{"formula": "wz-Al0.67Sc0.33N:Mg,Ti with 4.17% Mg and 4.17% Ti as percentages of all cation sites", "case": "fully relaxed, single Al28Sc16Ti2Mg2N48 SQS", "xc": "DFT (PBEsol)", "piezoelectrically stiffened longitudinal sound velocity along the c axis [km/s]": 8.15}
{"formula": "Al0.67Sc0.33N (wurtzite), Si content 6.25% of cation sites, compensating cation vacancies 2.08% of cation sites", "case": "fully relaxed, single Al28Sc16Si3N48 SQS", "xc": "DFT (PBEsol)", "piezoelectrically stiffened longitudinal sound velocity along the c axis [km/s]": 8.30}
{"formula": "Y-substituted wurtzite AlN (33.3% cation-site substitution)", "case": "fully relaxed, single Al32Y16N48 SQS", "xc": "HSE06 hybrid DFT", "piezoelectrically stiffened longitudinal sound velocity along the c axis [km/s]": 8.00}
{"formula": "wurtzite Al0.75Sc0.25N with La on 8.33% of the cation sites", "case": "(0001) film at -2% biaxial strain, one quasi-random Al32Sc12La4N48 cell", "xc": "DFT-LDA", "remark": "not checked against measurements", "piezoelectrically stiffened longitudinal sound velocity along the c axis [km/s]": 8.46}
{"formula": "wurtzite AlN with Ca on 8.33% of the cation sites and Zr on 8.33% of the cation sites", "case": "(0001) film at -3% biaxial strain, one quasi-random Al40Ca4Zr4N48 cell", "xc": "DFT-LDA", "remark": "not checked against measurements", "piezoelectrically stiffened longitudinal sound velocity along the c axis [km/s]": 9.93}
{"formula": "wz-GaN:Mg,Si with 8.33% Mg and 8.33% Si as percentages of all cation sites", "case": "(0001) film, -2% biaxial strain, one Ga40Mg4Si4N48 SQS", "xc": "DFT-LDA", "remark": "not checked against measurements", "piezoelectrically stiffened longitudinal sound velocity along the c axis [km/s]": 8.53}
{"formula": "wz-AlN:B (25 at.% of cations) with B in unbroken [0001] columns", "case": "no external stress, supercell composition Al36B12N48", "xc": "DFT (PBEsol)", "piezoelectrically stiffened longitudinal sound velocity along the c axis [km/s]": 10.80}
{"formula": "wz-GaN:Ca,Ti with 16.7% Ca and 16.7% Ti as percentages of all cation sites", "case": "(0001) film, +2% biaxial strain, one Ga32Ca8Ti8N48 SQS", "xc": "DFT-LDA", "remark": "not checked against measurements", "piezoelectrically stiffened longitudinal sound velocity along the c axis [km/s]": 6.75}
{"formula": "wz-GaN:Zn,Zr with 4.17% Zn and 4.17% Zr as percentages of all cation sites", "case": "fully relaxed, single Ga44Zn2Zr2N48 SQS", "xc": "DFT-LDA", "remark": "not checked against measurements", "piezoelectrically stiffened longitudinal sound velocity along the c axis [km/s]": 7.84}
{"formula": "wz-AlN:Mg,V with 8.33% Mg and 4.17% V as percentages of all cation sites", "case": "fully relaxed, single Al42Mg4V2N48 SQS", "xc": "DFT-LDA", "piezoelectrically stiffened longitudinal sound velocity along the c axis [km/s]": 10.31}
{"formula": "Lu-substituted wurtzite Al0.83Sc0.17N (8.33% cation-site substitution)", "case": "fully relaxed, single Al36Sc8Lu4N48 SQS", "xc": "HSE06 hybrid DFT", "piezoelectrically stiffened longitudinal sound velocity along the c axis [km/s]": 8.45}
{"formula": "wurtzite GaN with Er on 16.7% of the cation sites", "case": "stress-free, one quasi-random Ga40Er8N48 cell", "xc": "r2SCAN meta-GGA", "remark": "not checked against measurements", "piezoelectrically stiffened longitudinal sound velocity along the c axis [km/s]": 6.67}
{"formula": "La-substituted wurtzite AlN (8.33% cation-site substitution)", "case": "(0001) film, -2% biaxial strain, one Al44La4N48 SQS", "xc": "r2SCAN+rVV10", "remark": "not checked against measurements", "piezoelectrically stiffened longitudinal sound velocity along the c axis [km/s]": 10.07}
{"formula": "wz-GaN:Mg,Ti with 12.5% Mg and 12.5% Ti as percentages of all cation sites", "case": "fully relaxed, single Ga36Mg6Ti6N48 SQS", "xc": "r2SCAN+rVV10", "remark": "not checked against measurements", "piezoelectrically stiffened longitudinal sound velocity along the c axis [km/s]": 7.73}
{"formula": "wz-AlN:B,Lu with 8.33% B and 8.33% Lu as percentages of all cation sites", "case": "fully relaxed, single Al40B4Lu4N48 SQS", "xc": "DFT (PBEsol)", "piezoelectrically stiffened longitudinal sound velocity along the c axis [km/s]": 9.16}
{"formula": "wz-GaN:Mg,Sn with 8.33% Mg and 8.33% Sn as percentages of all cation sites", "case": "fully relaxed, single Ga40Mg4Sn4N48 SQS", "xc": "DFT-LDA", "remark": "not checked against measurements", "piezoelectrically stiffened longitudinal sound velocity along the c axis [km/s]": 7.75}
{"formula": "wurtzite AlN with 16.7% La on the cation sublattice, the La atoms filling neighboring basal planes in turn", "case": "no external stress, supercell composition Al40La8N48", "xc": "r2SCAN meta-GGA", "piezoelectrically stiffened longitudinal sound velocity along the c axis [km/s]": 8.38}
{"formula": "wz-AlN:Be,Ge with 16.7% Be and 16.7% Ge as percentages of all cation sites", "case": "fully relaxed, single Al32Be8Ge8N48 SQS", "xc": "HSE06 hybrid DFT", "piezoelectrically stiffened longitudinal sound velocity along the c axis [km/s]": 10.31}
{"formula": "wz-GaN:Ca,Hf with 16.7% Ca and 16.7% Hf as percentages of all cation sites", "case": "(0001) film, -2% biaxial strain, one Ga32Ca8Hf8N48 SQS", "xc": "DFT-LDA", "remark": "not checked against measurements", "piezoelectrically stiffened longitudinal sound velocity along the c axis [km/s]": 6.45}
{"formula": "wz-AlN:Ca,Si with 16.7% Ca and 16.7% Si as percentages of all cation sites", "case": "(0001) film, -1% biaxial strain, one Al32Ca8Si8N48 SQS", "xc": "r2SCAN+rVV10", "remark": "not checked against measurements", "piezoelectrically stiffened longitudinal sound velocity along the c axis [km/s]": 9.86}
{"formula": "wurtzite AlN with B on 4.17% of the cation sites", "case": "(0001) film at +1% biaxial strain, one quasi-random Al46B2N48 cell", "xc": "DFT-LDA", "remark": "not checked against measurements", "piezoelectrically stiffened longitudinal sound velocity along the c axis [km/s]": 10.83}
{"formula": "B-substituted wurtzite GaN (8.33% cation-site substitution)", "case": "(0001) film, -3% biaxial strain, one Ga44B4N48 SQS", "xc": "DFT-LDA", "remark": "not checked against measurements", "piezoelectrically stiffened longitudinal sound velocity along the c axis [km/s]": 8.66}
{"formula": "wz-GaN:Ca,Hf with 12.5% Ca and 12.5% Hf as percentages of all cation sites", "case": "fully relaxed, single Ga36Ca6Hf6N48 SQS", "xc": "HSE06 hybrid DFT", "remark": "not checked against measurements", "piezoelectrically stiffened longitudinal sound velocity along the c axis [km/s]": 6.55}
{"formula": "wz-AlN:Sr,Zr with 8.33% Sr and 8.33% Zr as percentages of all cation sites", "case": "fully relaxed, single Al40Sr4Zr4N48 SQS", "xc": "DFT (PBEsol)", "piezoelectrically stiffened longitudinal sound velocity along the c axis [km/s]": 8.88}
{"formula": "B-substituted wurtzite Al0.67Sc0.33N (8.33% cation-site substitution)", "case": "(0001) film, +2% biaxial strain, one Al28Sc16B4N48 SQS", "xc": "r2SCAN+rVV10", "remark": "not checked against measurements", "piezoelectrically stiffened longitudinal sound velocity along the c axis [km/s]": 8.13}
{"formula": "wurtzite Al0.67Sc0.33N with Gd on 2.08% of the cation sites", "case": "stress-free, one quasi-random Al31Sc16GdN48 cell", "xc": "r2SCAN meta-GGA", "piezoelectrically stiffened longitudinal sound velocity along the c axis [km/s]": 8.59}
{"formula": "Sb-substituted wurtzite GaN (16.7% cation-site substitution)", "case": "fully relaxed, single Ga40Sb8N48 SQS", "xc": "HSE06 hybrid DFT", "remark": "not checked against measurements", "piezoelectrically stiffened longitudinal sound velocity along the c axis [km/s]": 7.04}
{"formula": "Mg-substituted wurtzite ZnO (16.7% cation-site substitution)", "case": "(0001) film, -1% biaxial strain, one Zn40Mg8O48 SQS", "xc": "r2SCAN+rVV10", "remark": "not checked against measurements", "piezoelectrically stiffened longitudinal sound velocity along the c axis [km/s]": 6.89}
{"formula": "ZnO (wurtzite), Si content 2.08% of cation sites, compensating cation vacancies 2.08% of cation sites", "case": "fully relaxed, single Zn46SiO48 SQS", "xc": "DFT-LDA", "remark": "not checked against measurements", "piezoelectrically stiffened longitudinal sound velocity along the c axis [km/s]": 6.43}
{"formula": "wurtzite AlN with Hf on 6.25% of the cation sites and compensating vacancies on 2.08% of the cation sites", "case": "stress-free, one quasi-random Al44Hf3N48 cell", "xc": "DFT-LDA", "piezoelectrically stiffened longitudinal sound velocity along the c axis [km/s]": 9.38}
{"formula": "wz-AlN:In,La with 4.17% In and 4.17% La as percentages of all cation sites", "case": "fully relaxed, single Al44In2La2N48 SQS", "xc": "r2SCAN+rVV10", "piezoelectrically stiffened longitudinal sound velocity along the c axis [km/s]": 10.06}
{"formula": "Sc-substituted wurtzite AlN (8.33% cation-site substitution)", "case": "fully relaxed, single Al44Sc4N48 SQS", "xc": "r2SCAN+rVV10", "piezoelectrically stiffened longitudinal sound velocity along the c axis [km/s]": 10.50}